When rhombohedral Hg3CdSn4(BO3)8 (R-3, #148) is calculated with r2SCAN+rVV10, the shear elastic modulus is 49 GPa and the elastic modulus is 134 GPa.